First-principles data

compound  system  functional  remark  initial-state O 1s core-level binding energy shift relative to the O average in the defect-free film [eV]  defect-induced initial-state shift in the O 1s binding energy of the same atom [eV]
amorphous 2:1:3 indium-gallium-zinc oxide  O atom (bonded to 1 In and 2 Zn; 3.72 Å from the defect) at interstitial H (charge -1; as a hydroxyl; nearest metals Zn at 2.4 Å, Zn at 2.6 Å, In at 2.7 Å, In at 2.7 Å and Zn at 2.8 Å)  DFT (r2SCAN)  not checked against measurements; a learned potential made the glass; it may ionize in a larger cell; metals trap two of the electrons, and in HSE06 such forms are almost never as stable as charge +1; includes a lasting rearrangement of the glass; without the cell's charged background, about 0.2 eV higher per unit of positive charge; with the core hole its sign may differ  -0.85  -0.01
amorphous InGaZnO4 (a-InGaZnO4)  O atom (bonded to 2 Ga and 1 Zn; 2.74 Å from the defect) at an O vacancy holding one H (charge -1; as H on metal; the missing O was bonded to 1 In and 2 Ga; nearest metals Ga at 1.5 Å, Zn at 1.6 Å, Zn at 2.3 Å, Ga at 2.5 Å and Ga at 3.0 Å)  DFT (r2SCAN)  not checked against measurements; a learned potential made the glass; metals trap two of the electrons, and in HSE06 such forms are almost never as stable as charge +1; without the cell's charged background, about 0.2 eV higher per unit of positive charge; with the core hole its sign may differ  -0.43  -0.12
amorphous indium-gallium oxide (2:1 In:Ga)  O atom (bonded to 2 In and 1 Ga; 3.47 Å from the defect) at interstitial H (charge +1; as a hydroxyl; nearest metals Ga at 2.3 Å, Ga at 2.5 Å, In at 2.7 Å, In at 3.1 Å and In at 3.3 Å)  DFT (r2SCAN)  not checked against measurements; a learned potential made the glass; includes a lasting rearrangement of the glass; without the cell's charged background, about 0.2 eV higher per unit of positive charge; with the core hole its sign may differ  -0.34  -0.21
amorphous 2:1:1 indium-gallium-zinc oxide  O atom (bonded to 1 In and 3 Zn; 3.29 Å from the defect) at interstitial H (charge -1; as a hydroxyl; nearest metals Zn at 2.5 Å, Zn at 2.6 Å, In at 2.6 Å, In at 2.8 Å and Ga at 2.8 Å)  DFT (r2SCAN)  not checked against measurements; a learned potential made the glass; metals trap two of the electrons, and in HSE06 such forms are almost never as stable as charge +1; includes a lasting rearrangement of the glass; without the cell's charged background, about 0.2 eV higher per unit of positive charge; with the core hole its sign may differ  0.32  0.15
amorphous 2:1:2 indium-gallium-zinc oxide  O atom (bonded to 2 In and 1 Ga; 2.76 Å from the defect) at an O vacancy holding two H (charge 0; as two H on metals; the missing O was bonded to 3 In and 1 Ga; nearest metals Ga at 1.9 Å, In at 2.3 Å, In at 2.6 Å, In at 2.6 Å and Ga at 3.3 Å)  DFT (r2SCAN)  not checked against measurements; a learned potential made the glass; with the core hole its sign may differ  -0.47  0.04
amorphous 3:1:1 indium-gallium-zinc oxide  O atom (bonded to 3 In and 1 Zn; 2.85 Å from the defect) at interstitial H (charge -1; as H on metal; nearest metals Ga at 1.7 Å, In at 1.8 Å, Zn at 2.7 Å, In at 3.2 Å and In at 3.3 Å)  DFT (r2SCAN)  not checked against measurements; a learned potential made the glass; usually not the lowest form at this charge; without the cell's charged background, about 0.2 eV higher per unit of positive charge; with the core hole its sign may differ  0.23  -0.28
amorphous 1:3:2 indium-gallium-zinc oxide  O atom (bonded to 1 In and 2 Ga; 2.94 Å from the defect) at interstitial H (charge -1; as H on metal; nearest metals Zn at 1.8 Å, In at 1.9 Å, Ga at 2.7 Å, In at 3.2 Å and Ga at 3.2 Å)  DFT (r2SCAN)  not checked against measurements; a learned potential made the glass; usually not the lowest form at this charge; without the cell's charged background, about 0.2 eV higher per unit of positive charge; with the core hole its sign may differ  0.31  -0.12
amorphous 1:1:4 indium-gallium-zinc oxide  O atom (bonded to 1 In and 3 Zn; 3.90 Å from the defect) at interstitial H (charge -1; as a hydroxyl; nearest metals Zn at 2.4 Å, Zn at 2.5 Å, Ga at 2.5 Å, Ga at 2.8 Å and In at 3.2 Å)  DFT (r2SCAN)  not checked against measurements; a learned potential made the glass; it may ionize in a larger cell; metals trap two of the electrons, and in HSE06 such forms are almost never as stable as charge +1; includes a lasting rearrangement of the glass; without the cell's charged background, about 0.2 eV higher per unit of positive charge; with the core hole its sign may differ  -0.86  -0.01
amorphous indium-gallium oxide (1:2 In:Ga)  O atom (bonded to 2 In and 2 Ga; 3.79 Å from the defect) at interstitial H (charge -1; as a hydroxyl; nearest metals In at 2.6 Å, In at 2.7 Å, Ga at 2.9 Å, Ga at 3.0 Å and Ga at 3.2 Å)  DFT (r2SCAN)  not checked against measurements; a learned potential made the glass; metals trap two of the electrons, and in HSE06 such forms are almost never as stable as charge +1; includes a lasting rearrangement of the glass; without the cell's charged background, about 0.2 eV higher per unit of positive charge; with the core hole its sign may differ  0.61  -0.04
amorphous 1:2:1 indium-gallium-zinc oxide  O atom (bonded to 1 Ga and 3 Zn; 3.62 Å from the defect) at an O vacancy holding one H (charge +1; as H on metal; the missing O was bonded to 1 In, 1 Ga and 1 Zn; nearest metals Ga at 1.8 Å, In at 2.1 Å, Zn at 2.5 Å, Ga at 2.8 Å and Zn at 3.4 Å)  DFT (r2SCAN)  not checked against measurements; a learned potential made the glass; without the cell's charged background, about 0.2 eV higher per unit of positive charge; with the core hole its sign may differ  0.52  0.19
amorphous 5:1:6 indium-gallium-zinc oxide  O atom (bonded to 3 In and 1 Zn; 1.92 Å from the defect) at interstitial H (charge -1; as a hydroxyl; nearest metals Zn at 2.3 Å, Zn at 2.4 Å, In at 2.7 Å, In at 2.7 Å and In at 3.1 Å)  DFT (r2SCAN)  not checked against measurements; a learned potential made the glass; metals trap two of the electrons, and in HSE06 such forms are almost never as stable as charge +1; includes a lasting rearrangement of the glass; without the cell's charged background, about 0.2 eV higher per unit of positive charge; with the core hole its sign may differ  0.44  0.04
amorphous 5:1:3 indium-gallium-zinc oxide  O atom (bonded to 2 In, 1 Ga and 1 Zn; to 1 In and 2 Ga without the defect; 3.83 Å from the defect) at interstitial H (charge -1; as a hydroxyl; nearest metals Ga at 2.4 Å, In at 2.4 Å, In at 2.7 Å, Ga at 2.9 Å and In at 2.9 Å)  DFT (r2SCAN)  not checked against measurements; a learned potential made the glass; the structure isn't a minimum in HSE06; metals trap two of the electrons, and in HSE06 such forms are almost never as stable as charge +1; includes a lasting rearrangement of the glass; without the cell's charged background, about 0.2 eV higher per unit of positive charge; with the core hole its sign may differ  -0.14  -0.51
amorphous 1:1:2 indium-gallium-zinc oxide  O atom (bonded to 2 In and 2 Zn; 2.74 Å from the defect) at an O vacancy holding one H (charge -1; as H on metal; the missing O was bonded to 1 In, 1 Ga and 2 Zn; nearest metals In at 1.7 Å, In at 2.1 Å, Zn at 2.2 Å, Ga at 2.7 Å and Zn at 3.2 Å)  DFT (r2SCAN)  not checked against measurements; a learned potential made the glass; metals trap two of the electrons, and in HSE06 such forms are almost never as stable as charge +1; includes a lasting rearrangement of the glass; without the cell's charged background, about 0.2 eV higher per unit of positive charge; with the core hole its sign may differ  0.19  0.04
amorphous In-Ga-Zn oxide (In:Ga:Zn = 4:2:3)  O atom (bonded to 4 In; 3.98 Å from the defect) at an O vacancy holding one H (charge -1; as H on metal; the missing O was bonded to 2 In and 1 Zn; nearest metals In at 1.7 Å, In at 2.1 Å, Zn at 2.1 Å, In at 3.4 Å and In at 3.5 Å)  DFT (r2SCAN)  not checked against measurements; a learned potential made the glass; metals trap two of the electrons, and in HSE06 such forms are almost never as stable as charge +1; without the cell's charged background, about 0.2 eV higher per unit of positive charge; with the core hole its sign may differ  -0.02  -0.38
amorphous 4:1:1 indium-gallium-zinc oxide  O atom (bonded to 2 In and 2 Zn; 3.74 Å from the defect) at an O vacancy holding two H (charge 0; as two H on metals; the missing O was bonded to 4 In; nearest metals In at 2.2 Å, In at 2.2 Å, In at 2.2 Å, In at 2.3 Å and In at 3.7 Å)  DFT (r2SCAN)  not checked against measurements; a learned potential made the glass; includes a lasting rearrangement of the glass; with the core hole its sign may differ  -0.01  -0.17
amorphous 2:3:1 indium-gallium-zinc oxide  O atom (bonded to 1 In and 2 Ga; 2.65 Å from the defect) at an O vacancy holding two H (charge 0; as two H on metals; the missing O was bonded to 1 In and 2 Ga; nearest metals Ga at 1.8 Å, In at 2.1 Å, Ga at 2.5 Å, Zn at 3.3 Å and Ga at 3.4 Å)  DFT (r2SCAN)  not checked against measurements; a learned potential made the glass; with the core hole its sign may differ  0.10  -0.04
amorphous gallium-zinc oxide (2:1 Ga:Zn)  O atom (bonded to 3 Ga; 2.74 Å from the defect) at an O vacancy (charge 0; the missing O was bonded to 2 Ga and 1 Zn; nearest metals Ga at 1.5 Å, Ga at 1.7 Å, Zn at 2.2 Å, Ga at 3.2 Å and Ga at 3.3 Å)  DFT (r2SCAN)  not checked against measurements; a learned potential made the glass; with the core hole its sign may differ  -0.01  -0.08
amorphous 1:4:1 indium-gallium-zinc oxide  O atom (bonded to 2 Ga and 1 Zn; 3.36 Å from the defect) at an O vacancy (charge 0; the missing O was bonded to 1 In and 1 Ga; nearest metals Ga at 1.6 Å, In at 1.7 Å, Ga at 2.8 Å, Zn at 3.0 Å and Ga at 3.7 Å)  DFT (r2SCAN)  not checked against measurements; a learned potential made the glass; with the core hole its sign may differ  0.04  -0.17
amorphous In2O3 (a-In2O3)  O atom (bonded to 3 In; 3.82 Å from the defect) at an O vacancy holding one H (charge +1; as H on metal; the missing O was bonded to 3 In; nearest metals In at 1.9 Å, In at 2.3 Å, In at 2.4 Å, In at 3.4 Å and In at 4.0 Å)  DFT (r2SCAN)  not checked against measurements; a learned potential made the glass; without the cell's charged background, about 0.2 eV higher per unit of positive charge; with the core hole its sign may differ  0.10  0.19
amorphous indium-zinc oxide (1:1 In:Zn)  O atom (bonded to 3 In and 1 Zn; 2.79 Å from the defect) at an O vacancy holding one H (charge +1; as H on metal; the missing O was bonded to 3 In and 1 Zn; nearest metals Zn at 1.9 Å, In at 2.2 Å, In at 2.6 Å, In at 2.7 Å and Zn at 2.7 Å)  DFT (r2SCAN)  not checked against measurements; a learned potential made the glass; without the cell's charged background, about 0.2 eV higher per unit of positive charge; with the core hole its sign may differ  -0.16  0.32
amorphous In-Ga-Zn oxide (In:Ga:Zn = 10:1:1)  O atom (bonded to 4 In; 3.84 Å from the defect) at interstitial H (charge +1; as a hydroxyl; nearest metals In at 2.5 Å, In at 2.6 Å, In at 2.6 Å, In at 2.9 Å and In at 3.1 Å)  DFT (r2SCAN)  not checked against measurements; a learned potential made the glass; without the cell's charged background, about 0.2 eV higher per unit of positive charge; with the core hole its sign may differ  0.26  0.10